Simulation summary

According to DFT (PBEsol), TiNbP₂ in R3m has an elastic stiffness c13 of 141.1 GPa, an elastic stiffness c33 of 253.9 GPa, an elastic stiffness c44 of 131.5 GPa, an intraband plasma frequency ω_p (isotropic average) of 3.894 eV, an ω_p (basal plane) of 3.691 eV and a c-axis unscreened plasma energy of 4.273 eV.
At the rVV10 level, VPt₂S₃Se₃ in P3m1 shows an elastic stiffness c13 of 31.86 GPa, an elastic stiffness c33 of 38.10 GPa, an elastic stiffness c44 of 21.82 GPa, a maximum site-projected spin moment of 1.331 Bohr magnetons and an isotropic Poisson ratio (VRH) of 0.276.
According to DFT (PBEsol), BAl₆P₆As in R3m has an elastic stiffness c13 of 49.65 GPa, an elastic stiffness c33 of 187.4 GPa, an elastic stiffness c44 of 40.96 GPa, an isotropic Poisson ratio (VRH) of 0.279, a H_V (empirical estimate) of 6.917 GPa and a polycrystalline longitudinal sound velocity of 7.543 km/s.
At the HSE06 hybrid DFT level, CaCrMnP2 in I-4m2 (remark: doubtful: it relaxed to a cell whose proportions differ from the given one's by over 8%) shows an elastic stiffness c13 of 22.48 GPa, an elastic stiffness c33 of 30.79 GPa, an elastic stiffness c44 of 16.11 GPa, a maximum site-projected spin moment of 3.842 Bohr magnetons, an isotropic Poisson ratio (VRH) of 0.217 and a polycrystalline longitudinal sound velocity of 4.314 km/s.
At the HSEsol level, Nb₄Rh₄Ga₂BiSb in I-4 shows an elastic stiffness c13 of 143.5 GPa, an elastic stiffness c33 of 272.3 GPa, an elastic stiffness c44 of 83.76 GPa, an isotropic Poisson ratio (VRH) of 0.321, a polycrystalline longitudinal sound velocity of 5.511 km/s and a speed of sound (shear waves, polycrystal) of 2.828 km/s.
According to DFT (PBEsol), ZrVN in P3m1 has an elastic stiffness c13 of 116.8 GPa, an elastic stiffness c33 of 374.4 GPa, an elastic stiffness c44 of 60.31 GPa, an intraband plasma frequency ω_p (isotropic average) of 2.430 eV, a c-axis unscreened plasma energy of 2.679 eV and a directionally averaged resistivity–mean free path product of 24.67 10⁻¹⁶ Ω m².
At the DFT (PBEsol) level, Ge₅SiN₈ in R-3m shows an elastic stiffness c13 of 83.86 GPa, an elastic stiffness c33 of 561.5 GPa, an elastic stiffness c44 of 155.8 GPa, an isotropic Poisson ratio (VRH) of 0.206, a H_V (empirical estimate) of 26.98 GPa and a polycrystalline longitudinal sound velocity of 8.839 km/s.
According to GFN1-xTB (tight binding), TiSi₃C₄ in R3m has an elastic stiffness c13 of 99.37 GPa, an elastic stiffness c33 of 331.7 GPa, an elastic stiffness c44 of 64.59 GPa and an isotropic Poisson ratio (VRH) of 0.291.
According to DFT (PBEsol), Cd₃HgZn₃S₇ in R3m has an elastic stiffness c13 of 46.96 GPa, an elastic stiffness c33 of 120.8 GPa, an elastic stiffness c44 of 18.84 GPa, an isotropic Poisson ratio (VRH) of 0.351, a polycrystalline longitudinal sound velocity of 4.331 km/s and a speed of sound (shear waves, polycrystal) of 2.074 km/s.
According to r2SCAN meta-GGA, Zr2C in R-3m has an elastic stiffness c13 of 56.14 GPa, an elastic stiffness c33 of 208.3 GPa, an elastic stiffness c44 of 38.52 GPa, an isotropic Poisson ratio (VRH) of 0.276, a polycrystalline longitudinal sound velocity of 5.825 km/s and a speed of sound (shear waves, polycrystal) of 3.240 km/s.
At the DFT (PBEsol) level, Fe₃Co₄Ge in P4/mmm shows an elastic stiffness c13 of 183.0 GPa, an elastic stiffness c33 of 276.8 GPa, an elastic stiffness c44 of 141.5 GPa, a maximum site-projected spin moment of 2.816 Bohr magnetons, an isotropic Poisson ratio (VRH) of 0.317 and a polycrystalline longitudinal sound velocity of 6.086 km/s.
At the DFT (PBEsol) level, Zn₄SSe₂Te in P-4m2 shows an elastic stiffness c13 of 50.94 GPa, an elastic stiffness c33 of 84.12 GPa, an elastic stiffness c44 of 37.91 GPa, an isotropic Poisson ratio (VRH) of 0.305, a polycrystalline longitudinal sound velocity of 4.384 km/s and a speed of sound (shear waves, polycrystal) of 2.324 km/s.
At the DFT (PBEsol) level, ScGaAlN₃ in P-3m1 shows an elastic stiffness c13 of 89.37 GPa, an elastic stiffness c33 of 523.6 GPa, an elastic stiffness c44 of 145.5 GPa, an isotropic Poisson ratio (VRH) of 0.217, a polycrystalline longitudinal sound velocity of 9.185 km/s and a speed of sound (shear waves, polycrystal) of 5.522 km/s.
According to DFT-LDA, Na₂AlGaS₄ in I-4 has an elastic stiffness c13 of 35.11 GPa, an elastic stiffness c33 of 31.67 GPa, an elastic stiffness c44 of 22.42 GPa, an isotropic Poisson ratio (VRH) of 0.384, a polycrystalline longitudinal sound velocity of 4.444 km/s and a speed of sound (shear waves, polycrystal) of 1.929 km/s.
According to DFT (PBEsol), Zn₂ScSn in P4/mmm has an elastic stiffness c13 of 46.50 GPa, an elastic stiffness c33 of 138.9 GPa, an elastic stiffness c44 of 56.76 GPa, an intraband plasma frequency ω_p (isotropic average) of 5.467 eV, an ω_p (basal plane) of 5.546 eV and a c-axis unscreened plasma energy of 5.305 eV.
At the DFT (PBEsol) level, PdAuZn in I4mm shows an elastic stiffness c13 of 161.6 GPa, an elastic stiffness c33 of 169.9 GPa, an elastic stiffness c44 of 72.89 GPa, an isotropic Poisson ratio (VRH) of 0.407, a polycrystalline longitudinal sound velocity of 3.910 km/s and a speed of sound (shear waves, polycrystal) of 1.551 km/s.